formula, space group, case, theory, result
CuAu-type NiPt, -, "Au_Pt center, substitution level 1/16", DFT-PBEsol, substitution energy 0.45 eV
L10 CuNi (101), -, thickness t = 6.0 Å, MEAM (force field), γ_surf 1.33 J/m2
Sc2GaN3, P-3m1, "(10-10) surface, 8.1 Å film", DFT-PBE, electron affinity 3.38 eV
AlN4ScY2, P2/m, -, PET-OMat-S+D3(BJ) (machine-learned potential), bulk modulus B_0 183 GPa